* Ta2ZnGa5 (110) surface (P-4m2): r²SCAN γ_surf 1.7 J/m2
* W6Fe7 μ phase (20-25) surface: r²SCAN γ_surf 3.1 J/m2
* Tb2Pd5Ge2 (001) surface (C2/m): r²SCAN γ_surf 1.3 J/m2
* ErMnGe (201) surface (Pnma): r²SCAN γ_surf 1.5 J/m2
* K4UO5 (01-1) surface (P-1): r²SCAN (remark: may be polar) γ_surf 0.5 J/m2
* NaAlSe2 (211) surface (I-42d): r²SCAN γ_surf 0.5 J/m2
* Ni13Zn3 (102) surface (I4/mmm): r²SCAN γ_surf 1.9 J/m2
* Rb3U4O12 (310) surface (Im-3m): r²SCAN γ_surf 0.8 J/m2
* Ba24CuSn7O40 (20-1) surface (I-4): r²SCAN γ_surf 0.7 J/m2
* VCrGeC (10-12) surface (P-3m1): r²SCAN γ_surf 2.0 J/m2
* Sr3Nb2O7 (Cmcm), (111) surface: r²SCAN γ_surf 1.1 J/m2
* Hf2Be2In (P4/mbm), (201) surface: r²SCAN γ_surf 2.0 J/m2
* Y5Re2O12 (001) surface (C2/m): r²SCAN γ_surf 1.2 J/m2
* Cu2ZnSnS4 (101) surface (I-4): r²SCAN+rVV10 γ_surf 0.7 J/m2
* SnGeS4 (I-4), (112) surface: r²SCAN+rVV10 γ_surf 0.5 J/m2
* Mg3VO4 (121) surface (P2/c): r²SCAN+U γ_surf 1.2 J/m2
* Sr3CaTi4O12 (Pm), (101) surface: r²SCAN γ_surf 1.2 J/m2
* Nb4Fe4Si7 (I4/mmm), (301) surface: r²SCAN γ_surf 2.3 J/m2
* KPt4Ge2 (221) surface (P4_2/mnm): r²SCAN+rVV10 γ_surf 1.2 J/m2
* Ca2Si5N8 (Cc), (001) surface: r²SCAN (remark: may be polar) γ_surf 2.2 J/m2
* SrY2O2 (105) surface (I4/mmm): r²SCAN+rVV10 γ_surf 0.8 J/m2
* Cu7AuIn8Te16 (I-4), (100) surface: r²SCAN γ_surf 0.3 J/m2
* Mg2IrSi (0001) surface (P6_3/mmc): r²SCAN γ_surf 0.9 J/m2
* V2WRe (221) surface (Fm-3m): r²SCAN γ_surf 3.7 J/m2
* Ca7YF16 (111) surface (Fm-3m): r²SCAN γ_surf 0.4 J/m2
* ScMnPt6 (331) surface (Fm-3m): r²SCAN γ_surf 2.0 J/m2
* RhZn8Si7Sb16 (103) surface (I-4): r²SCAN γ_surf 0.7 J/m2
* Li15Ge4 (211) surface (I-43d): r²SCAN γ_surf 0.7 J/m2
* monoclinic Co4Al13 (100) surface (C2/m), spin-paired calculation: r²SCAN γ_surf 1.4 J/m2
* Lu15ScO16Se8 (Cm), (40-3) surface: r²SCAN γ_surf 0.8 J/m2
* CuMg2InSe4 (101) surface (I-42m): r²SCAN γ_surf 0.5 J/m2
* YZr4N4 (I4/m), (001) surface: r²SCAN γ_surf 1.5 J/m2